| Formula | Symmetry | System | Functional | Mean α<sub>L</sub> (300–1600 K) from uMLIP molecular dynamics [10⁻⁶/K] |
|---|---|---|---|---|
| V<sub>3</sub>GeC<sub>2</sub> | #194 | temperature: 1600 | PET-OMat, by classical dynamics | 11.5 |